Simulation summary

compound  space group  method  result  experimental value
hexagonal HfU<sub>2</sub>  P6/mmm  r2SCAN  ρ<sub>calc</sub> 17.34 g/cm³; energy relative to competing phases 79 meV/atom; cohesive energy E<sub>c</sub> 5.68 eV per atom; density of states at the Fermi level 1.45 per eV per atom  -
Lu3As2Te  P-3m1  r2SCAN+rVV10  magnetization M 0.00 μB/atom  -
rhombohedral H<sub>3</sub>RbSi  R3m  HSE06  calculated minimum direct band gap 3.74 eV  -
tetragonal Ba<sub>3</sub>In<sub>2</sub>O<sub>6</sub>  I4/mmm  the Wannier-Mott model (on r2SCAN's masses and permittivity)  exciton radius in the hydrogenic Wannier-Mott model 7.3 Å; Wannier–Mott exciton Rydberg energy Ry* 0.232 eV  -
Ba4Pd3Si2P3  R3  r2SCAN  ΔH<sub>f</sub> -0.93 eV per atom  -
YH3  Pm-3n  r2SCAN  ΔH<sub>f</sub> -0.65 eV per atom  YH3 (P-3c1): formation enthalpy = -64 kcal/mol (298.15 K)
BiCH3Cl2  Cm  optB86b-vdW  ΔH<sub>f</sub> -0.44 eV per atom  -
Li2SnSe3  Cc  r2SCAN+rVV10, at 0 K, by one route  spontaneous polarization P<sub>s</sub> 47.9 μC cm⁻²  -
RbZnPS4  I-4  r2SCAN+rVV10  average volume per atom 25.4 Å³ per atom  -
cubic FeH<sub>6</sub>Li<sub>2</sub>Ni  Fm-3m  r2SCAN  average volume per atom 6.9 Å³ per atom  -
monoclinic Na<sub>2</sub>O<sub>6</sub>SnTe  P2<sub>1</sub>/c  r2SCAN  magnetization M 0.00 μB/atom  -
monoclinic Bi<sub>3</sub>ClS<sub>2</sub>Se<sub>2</sub>  C2/m  phonons at Γ and the response to a field (r2SCAN+D4)  effective energy of the polar optical phonons 21 meV  -